[DFT-PBEsol] Ga5As4Sb(100) slab (space group Imm2, No. 44), 6.1 Å film: conduction band minimum below the vacuum level = 4.81 eV
[SCAN] zinc-blende GaP (space group F-43m), (110) surface, 9.6 Å film: conduction band minimum below the vacuum level = 4.39 eV; vs lab value: electron affinity = 3.45 eV (single crystal, (110) face, cleaved surface, approximate preliminary value, photoemission)